Crystal & Case & Functional & Remark & Formation energy of the Rh self-interstitial [eV] \\
\hline
Rh self-diffusion along the coincidence interface of Rh(111) with Ti(0001) & matched at 16:13 surface cells, rotated by 13.9°, Ti strained by 1.6% and 1.6% & RPBE & the same calculation in r2SCAN missed its lab check; an idealized interface; metastable, as the host can rebuild around the defect; the defect probably lies lower away from the interface & 0.56 \\
Rh self-diffusion along the coincidence interface of Rh(111) with Si-terminated 3C-SiC(111) & 4:3 surface unit cells, twist angle 30°, in-plane strain in SiC of 0.7% and 0.7% & DFT-PBEsol & the same calculation in r2SCAN missed its lab check; an idealized interface; metastable, as the host can rebuild around the defect; may depend on the cell's width & 3.49 \\